r2SCAN+rVV10 predicts that the band of the Si-O stretch of OH bonded to Si (mixed with the bend of OH bonded to Si; motion of the slab's own bonds; 6 modes per cell) at the reacting site before the step O-H* + SiMe3(OMe) → O-SiMe2(OMe)* + CH4 on Q³ α-cristobalite SiO2(101) surface (4.9 SiOH nm⁻²) (computational cell 1.6 nm² in area) has an average length of the stretching bonds of 1.630 angstrom, an axial component of the bond's Cartesian interatomic force constant of 26.3 eV/Å² and a portion of the band attributable to the stated motion of 54 %.

r2SCAN+rVV10 gives the band of the Si-O stretch of OH bonded to Si (mixed with the motion of the slab's own bonds; bend of OH bonded to Si; one mode per cell) at the reacting site after the step H2O(g) → OH* + H* (at the two atoms of one dimer (bare Si and bare Ge)) on clean Si(001)-2×1 (2.4 nm² cell) (remark: the product may have lower forms) an average length of the stretching bonds of 1.654 angstrom, an axial component of the bond's Cartesian interatomic force constant of 25.0 eV/Å² and a portion of the band attributable to the stated motion of 57 %.

PBEsol gives the band of the antisymmetric N-C stretch of CH3 bonded to N (3 modes per cell) at the reacting site after the step O-H* + Hf(NMe2)4 → O-Hf(NMe2)3* + HNMe2 on β-Si3N4(0001) with 6.0 OH/nm² and 6.0 NH/nm² (computational cell 1.5 nm² in area) (remark: the product may have lower forms) an average length of the stretching bonds of 1.446 angstrom.

r2SCAN+rVV10 gives the band of the O-H stretch of OH bonded to Ga and In (one mode per cell) at the reacting site before the step O-H* + MoO2Cl2 → O-MoO2Cl* + HCl on OH-terminated amorphous InGaZnO4 (6.9 OH nm⁻²) (computational cell 1.2 nm² in area) (remark: one small patch, and a learned potential made the glass) an average length of the stretching bonds of 0.965 angstrom and an axial component of the bond's Cartesian interatomic force constant of 48.9 eV/Å².

rev-vdW-DF2 gives the band of the C-H stretch of CH3 bonded to N (the lower in wavenumber of 2 such; 2 modes per cell) at the reacting site before the step NMe2* → MeN=CH2* + H* (earlier: NMe2 is adsorbed alone) on bare molybdenum (110) substrate (computational cell 1.1 nm² in area) an average length of the stretching bonds of 1.114 angstrom.

PBEsol predicts that the band of the C-H stretch of CH3 bonded to N (the 2nd highest in wavenumber of 3 such; one mode per cell) at the reacting site before the step NMe2* + H* → HNMe2 (earlier: HNMe2 dissociates at a bond to H) on bare iridium (111) substrate (computational cell 1.0 nm² in area) has an average length of the stretching bonds of 1.120 angstrom.

r2SCAN+rVV10 predicts that the band of the Mo-O stretch of O bonded to Mo (one mode per cell) at the reacting site after the step O-H* + MoF6 → O-MoF5* + HF on OH-covered monoclinic HfO2(-111) (2.3 terminal OH nm⁻², 2.3 bridging OH nm⁻²) (computational cell 1.3 nm² in area) (remark: other bonds also changed, which the equation doesn't show; the product may have lower forms) has an average length of the stretching bonds of 1.672 angstrom and an axial component of the bond's Cartesian interatomic force constant of 49.3 eV/Å².

PBEsol predicts that the band of the C-H stretch of CH3 bonded to N (the lower in wavenumber of 2 such; 2 modes per cell) at the reacting site before the step NMe2* → NMe* + CH3* (earlier: NMe2 is adsorbed alone) on bare Ru(0001) (1.0 nm² cell) has an average length of the stretching bonds of 1.130 angstrom.

PBEsol gives the band of the O-H stretch of OH bonded to three La (2 modes per cell) at the reacting site before the step O-H* + SiMe3(NMe2) → O-SiMe3* + HNMe2 on hydroxylated (0001) surface of hexagonal La2O3 with 10.0 OH groups per square nanometer (computational cell 1.2 nm² in area) (remark: one of several forms of this termination) an average length of the stretching bonds of 0.971 angstrom.

r2SCAN+rVV10 gives the band of the antisymmetric Al-N stretch of NH bonded to three Al (9 modes per cell) on (10-10) surface of AlN with one OH group bonded to each outermost aluminum and one hydrogen atom to each outermost nitrogen (computational cell 0.9 nm² in area) an average length of the stretching bonds of 1.889 angstrom and an axial component of the bond's Cartesian interatomic force constant of 9.4 eV/Å².

PBEsol gives the band of the symmetric C-H stretch of CH3 bonded to Si (3 modes per cell) at the reacting site after the step SiMe3(NMe2) → SiMe3* + NMe2* on bare aluminum (111) substrate (computational cell 1.1 nm² in area) (remark: the product may have lower forms) an average length of the stretching bonds of 1.105 angstrom.

PBEsol gives the band of the Ti-O stretch of O bonded to Mo and Ti (mixed with the Mo-O stretch of O bonded to Mo and Ti; the higher in wavenumber of 2 such; one mode per cell) at the reacting site after the step MoO2Cl2 → MoO2Cl* + Cl* on clean TiN(100) (computational cell 1.2 nm² in area) (remark: the product may have lower forms) an average length of the stretching bonds of 1.974 angstrom.

r2SCAN+rVV10 gives the band of the antisymmetric N-C stretch of CH3 bonded to N (one mode per cell) at the reacting site after the step SiMe3(NMe2) → SiMe3* + NMe2* on pristine Ge(100) in the p(2×2) asymmetric-dimer structure (computational cell 1.3 nm² in area) (remark: the product may have lower forms) an average length of the stretching bonds of 1.452 angstrom and an axial component of the bond's Cartesian interatomic force constant of 20.2 eV/Å².

PBEsol predicts that the band of the C-C stretch of CH3 bonded to C (mixed with the rock of CH3 bonded to C; the higher in wavenumber of 2 such; 3 modes per cell) at the reacting site after the step Si-H* + Hf(NEtMe)4 → Si-Hf(NEtMe)3* + HNEtMe on Si0.5Ge0.5(100)-(2×1), with one H on each dimer atom (1.2 nm² cell) (remark: one random arrangement of the alloy; the product may have lower forms) has an average length of the stretching bonds of 1.523 angstrom.